According to DFT (PBE), the (100) surface of TaNbTe8 [P422] (19.4 Å film) has a work function φ of 4.6 eV.
According to HSE06@PBE, GaAl$_2$As$_3$ [I-4m2] has a computed maximum gap around the Fermi energy of 1.983 eV and a computed E$_{gap}$ (HOMO-LUMO) of 1.983 eV.
According to HSE06@PBE, the (010) surface of Ta2O5 [Pmmn] (6.6 Å film) has an ionization potential (IP) of 6.9 eV.
According to r2SCAN meta-GGA, wolframite-type ScTaO4 [P2/c] has a lattice parameter a of 4.807 Å, a unit-cell edge length b of 5.690 Å and a lattice constant c of 5.111 Å.
At the PET-OMat-S (machine-learned potential) level, the (10-10) facet of PtAu [R-3m] (4.9 Å film) shows a specific surface energy of 1.2 J/m2.
According to r2SCAN meta-GGA, the (100) surface of CoCu2 [C2/m] (6.1 Å film) (remark: doubtful: the run may have ended in a false, metastable or unconverged electronic or spin state) has a near-Fermi-level density of states (DOS, window half-width ≈ 0.2 eV) of 1.027 states/eV per atom, a spin polarization ratio near the Fermi energy of -67.15 % and a maximum spin magnetic moment on a single atom of 1.893 μ_B.
According to DFT (PBEsol), TiTaSi$_2$ [P-6m2] has a lowest Γ-point phonon frequency excluding acoustic modes (imaginary reported as negative) of 134.8 1/cm.
According to WC, the (110) surface of diamond cubic Si [Fd-3m] (7.7 Å film, hydrogen-capped) has a computed minimum vertical band gap of 1.101 eV. Measurements on bulk Si (Fd-3m) find a smallest direct gap of 3.4 eV (298 K, at Γ).
According to DFT (PBE), beta-Cu$_2$HgI$_4$ has a lattice parameter a of 6.156 Å, a lattice constant c of 12.91 Å, a calculated density of 5.669 g/cm³, a mean nearest-neighbor separation of 2.672 Å and a minimum distance between any two atoms of 2.635 Å. In the lab, it shows a = 6.09 Å (β (low-temperature, tetragonal), X-ray diffraction) and a density of 6.116 g/cm³ (tetragonal (red)).
At the DFT (PBEsol) level, the (100) facet of Sr$_2$Bi [I4/mmm] (7.5 Å film) shows a specific surface energy of 0.5 J/m2.
According to DFT (PBE), the (110) facet of InLiO [P4/mmm] (4.1 Å film) has a near-Fermi-level density of states (DOS, window half-width ≈ 0.2 eV) of 0.194 states/eV per atom.
According to DFT (PBE), the (11-20) surface of hexagonal WC [P-6m2] (7.3 Å film) has a near-Fermi-level density of states (DOS, window half-width ≈ 0.2 eV) of 0.401 states/eV per atom.